First-principles data

NbS<sub>2</sub>Br<sub>2</sub> [C2/m, no. 12]
functional: G0W0 with spin-orbit coupling
calculated band gap: 2.66 eV

hexagonal GaTe [P63/mmc]
functional: r²SCAN+rVV10
ρ<sub>calc</sub>: 5.36 g/cc
energy above the convex hull of competing phases: -83 meV per atom
experiment: GaTe (monoclinic, C2/m): density = 5.44 g/cm³

Zr<sub>2</sub>PSe<sub>2</sub> [R-3m, no. 166]
functional: r²SCAN+rVV10
ρ<sub>calc</sub>: 5.50 g/cc
energy above the convex hull of competing phases: 5 meV per atom
E<sub>coh</sub> per atom: 5.75 eV atom⁻¹
DOS at the Fermi level: 0.30 per eV per atom

NaMgBO<sub>3</sub> [C2/c, no. 15]
functional: PBEsol
formation energy per atom: -2.45 eV atom⁻¹